[r²SCAN] CrFe2Ni9 (P4/mmm), substitutional Mo on the Fe site, site fraction 1/8: density of states N(E) averaged over approximately E_F ± 0.4 eV = 0.791 states/eV per atom, spin polarization near the Fermi level = -1.08 %, cell spin magnetic moment = 55.3 μB, maximum local spin moment = 3.264 μB
[HSE06] Ba4Ag4ZnCoO4Se4 (Cmmm) (remark: doubtful: it includes the strain energy of another functional's geometry): ΔH_f = -1.52 eV atom⁻¹
[TM] Hf2MoSi2 (P4/mbm), (101) slab, 11.4 Å thick: calculated energy band gap = 0.00 eV
[GGA-PBEsol] MnS (I-4m2): calculated widest DOS gap near the Fermi level E_F = 0.729 eV, calculated gap between the highest occupied and lowest unoccupied levels = 0.729 eV
[MS-B86bl] CoPtSi (F-43m), neutral Si antisite on the Pt site, cell size N_atoms = 24: density of states N(E) averaged over approximately E_F ± 0.4 eV = 0.371 states/eV per atom
[r2SCAN+SOC] HfTiZnGa (I-4m2), (100) slab, 4.1 Å thick: E_vac − E_F = 3.88 eV
[HSE06] ScPtAgIn, (110) film, about 12 Å thick, with Hg for the outermost Ag (remark: doubtful): density of states N(E) averaged over approximately E_F ± 0.2 eV = 0.379 states/eV per atom
[HSE06] VNbO4 (C2/m), (001) surface, 6.2 Å film: mean distance to the closest neighbouring atom = 1.884 Å, separation of the film's two opposite outermost atomic planes = 4.644 Å, shortest nearest-neighbor distance = 1.782 Å
[BEEF-vdW] Hg2SnGeAsP3 (P1): calculated energy band gap = 0.00 eV
[r2SCAN+SOC] Ti2SiMoC4 (P3m1), neutral Ti vacancy (site 2 of 4), cell size N_atoms = 48 (remark: doubtful: the average over energy may be far from the value at the Fermi level itself, and can even change the other way): density of states N(E) averaged over approximately E_F ± 0.4 eV = 0.384 states/eV per atom
[HSE06+D3(BJ)] HfSn3S5Se3 (Pm), Bi substituting for Sn (site 2 of 3), 1 in 9: maximum local spin moment = 0.114 μB
[r²SCAN] Ag2N2C2SO (Pm): calculated energy band gap = 2.25 eV
[PET-OMAD-S+D3(BJ) (machine-learned potential)] Cd4ZnS4Te (Cm), neutral Cd vacancy (site 1 of 4), 30-atom cell, from the pure elements: defect formation energy = 2.52 eV
[HISS] CuSO4 (P21/m), two-dimensional crystal, 3 monolayers (remark: not the ground state): calculated energy band gap = 4.47 eV
[SCAN+rVV10] Cd5S2Se2Te (Cm), (010) slab, 8.6 Å thick (remark: doubtful: it includes the strain energy of another functional's geometry): surface energy σ = 0.43 J m⁻²
[HSE06] MgCd3ZnS3Se2 (Cm): theoretical density = 4.513 g/cm^3, mean distance to the closest neighbouring atom = 2.478 Å, a-axis length = 13.75 Å, length of lattice vector b = 4.129 Å, c-axis length = 10.15 Å, β (conventional cell) = 119.6 °